Calculated properties

We ran r2SCAN+rVV10 with HSE06 band edges on an Ag₂SO₄(011) (Fddd)/Ge(110) (Fd-3m) junction and found that its valence offset (film less substrate) is -2.18 eV and its conduction offset (film less substrate) is 0.314 eV. We ran r2SCAN+rVV10 with HSE06 band edges on F-43m TbNiSb(100) on Fd-3m Ge(100) (remark: 4f levels left out) and found that its valence offset (film less substrate) is -0.178 eV and its conduction offset (film less substrate) is -0.401 eV. When a BaMg₂As₂(10-11) (P-3m1)/RbO(011) (Immm) junction, lattice match 2 is calculated with r2SCAN+rVV10 with HSE06 band edges, the valence offset (film less substrate) is 0.479 eV and the conduction offset (film less substrate) is -1.45 eV. When P21/c La2Si2O7(001) on Pnma GeS(100) is calculated with r2SCAN+rVV10 with HSE06 band edges, the valence offset (film less substrate) is -2.49 eV and the conduction offset (film less substrate) is 2.77 eV. We ran r2SCAN+rVV10 with HSE06 band edges on a Si₂CN₄(100) (Aea2)/SiO₂(10-11) (P3₂21) junction, lattice match 2 and found that its valence offset (film less substrate) is 1.99 eV and its conduction offset (film less substrate) is -0.105 eV. When Pnma Ca2Ge(001) on Pnma Ca2Si(001) is calculated with r2SCAN+rVV10 with HSE06 band edges, the valence offset (film less substrate) is 0.118 eV and the conduction offset (film less substrate) is 0.136 eV. When an AlSb(111)B (F-43m)/Mg₄Nb₂O₉(0001) (P-3c1) junction is calculated with r2SCAN+rVV10 with HSE06 band edges, the valence offset (film less substrate) is 4.12 eV and the conduction offset (film less substrate) is 0.430 eV. We ran r2SCAN+rVV10 with HSE06 band edges on a CdSe(110) (F-43m)/SrBi₂O₄(100) (C2/m) junction, lattice match 2 and found that its valence offset (film less substrate) is 0.404 eV and its conduction offset (film less substrate) is -1.74 eV. We ran r2SCAN+rVV10 with HSE06 band edges on a SnSe(100) (Pnma)/CaGa₂As₂(11-20) (R-3m) junction, lattice match 3 and found that its valence offset (film less substrate) is -1.59 eV and its conduction offset (film less substrate) is -1.01 eV. When F-43m CdTe(110) on Pm-3m BaSnO3(110), fit 2 is calculated with r2SCAN+rVV10 with HSE06 band edges, the valence offset (film less substrate) is 1.63 eV and the conduction offset (film less substrate) is 0.340 eV. When a Cs₂HgO₂(101) (I4/mmm)/PrOBr(001) (P4/nmm) junction is calculated with r2SCAN+rVV10 with HSE06 band edges (remark: 4f levels left out), the valence offset (film less substrate) is 3.42 eV and the conduction offset (film less substrate) is 1.45 eV. We ran r2SCAN+rVV10 with HSE06 band edges on a Nb₂O₅(100) (C2/c)/Ba₅Nb₄O₁₅(0001) (P-3m1) junction and found that its valence offset (film less substrate) is -0.437 eV and its conduction offset (film less substrate) is -0.431 eV. When a CaO(100) (Fm-3m)/InI(010) (Cmcm) junction is calculated with r2SCAN+rVV10 with HSE06 band edges, the valence offset (film less substrate) is -1.21 eV and the conduction offset (film less substrate) is 2.69 eV. We ran r2SCAN+rVV10 with HSE06 band edges on I4/mmm Nd2O2Te(103) on F-43m AlAs(110) (remark: 4f levels left out) and found that its valence offset (film less substrate) is 0.134 eV and its conduction offset (film less substrate) is 0.327 eV. We ran r2SCAN+rVV10 with HSE06 band edges on a NdOCl(001) (P4/nmm)/Cu₂CdGeSe₄(001) (I-42m) junction (remark: 4f levels left out) and found that its valence offset (film less substrate) is -2.53 eV and its conduction offset (film less substrate) is 2.58 eV. We ran r2SCAN+rVV10 with HSE06 band edges on a ScAlN₂(110) (Pmc2₁) [wurtzite (10-10)]/Li₃NbO₄(110) (I-43m) junction and found that its valence offset (film less substrate) is 2.36 eV and its conduction offset (film less substrate) is 1.08 eV. We ran r2SCAN+rVV10 with HSE06 band edges on a ZrGeO₄(112) (I4₁/a)/CdTe(110) (F-43m) junction and found that its valence offset (film less substrate) is -2.95 eV and its conduction offset (film less substrate) is 1.58 eV. We ran r2SCAN+rVV10 with HSE06 band edges on an Ag₂BaGeS₄(001) (I-42m)/ZrO₂(11-1) (P2₁/c) junction and found that its valence offset (film less substrate) is 2.39 eV and its conduction offset (film less substrate) is -1.19 eV. When a BaF₂(111) (Fm-3m)/Si(111) (Fd-3m) junction is calculated with r2SCAN+rVV10 with HSE06 band edges, the valence offset (film less substrate) is -6.17 eV and the conduction offset (film less substrate) is 1.55 eV. We ran r2SCAN+rVV10 with HSE06 band edges on a WO₃(001) (P4/nmm)/HfZrO₄(001) (P2₁) [ferroelectric hafnia (100)] junction and found that its valence offset (film less substrate) is -1.34 eV and its conduction offset (film less substrate) is -5.39 eV. When a TlAlF₄(001) (P4/mmm)/Bi₄Ge₃O₁₂(100) (I-43d) junction is calculated with r2SCAN+rVV10 with HSE06 band edges, the valence offset (film less substrate) is 0.887 eV and the conduction offset (film less substrate) is 1.57 eV. When a Si(111) (Fd-3m)/ZrSiO₄(100) (I4₁/amd) junction is calculated with r2SCAN+rVV10 with HSE06 band edges, the valence offset (film less substrate) is 4.76 eV and the conduction offset (film less substrate) is -0.615 eV. We ran r2SCAN+rVV10 with HSE06 band edges on P63mc InN(11-20) on F-43m AlSb(110) and found that its valence offset (film less substrate) is -1.10 eV and its conduction offset (film less substrate) is -1.97 eV. We ran r2SCAN+rVV10 with HSE06 band edges on a ZnS(110) (F-43m)/Bi₂Te₂S(0001) (R-3m) junction and found that its valence offset (film less substrate) is -1.26 eV and its conduction offset (film less substrate) is 1.91 eV.